Crystal	Symmetry	Method	Remark	Maximum zone-center phonon frequency (no LO-TO splitting) [cm⁻¹]
CsKHfO3	Cmcm	r2SCAN	has imaginary modes; without LO-TO splitting	709